First-principles data

TiNiPt$_2$ (space group I4/mmm) / r2SCAN / PDOS(E$_F$) of titanium 3d orbitals per eV per atom of Ti 0.49 / PDOS(E$_F$) of nickel 3d orbitals per eV per atom of Ni 0.76 / PDOS(E$_F$) of platinum 5d orbitals per eV per atom of Pt 0.28
Y$_2$Ag$_5$ (space group Ibam) / r2SCAN / avg. Bader vol. (Y) 16.7 Å^3 / avg. Bader vol. (Ag) 22.9 Å^3